LiEuF3 (Pnma) | r2SCAN+rVV10 | net magnetic moment μ: 1.40 μB/atom
hexagonal BCaNi$_2$ (#180) | PBE | net magnetic moment μ: 0.00 μB/atom
trigonal Co$_2$F$_6$Pd (#162) | r2SCAN+U | net magnetic moment μ: 0.44 μB/atom
orthorhombic AgSe$_4$Tl$_2$V (#70) | r2SCAN+rVV10 | net magnetic moment μ: 0.00 μB/atom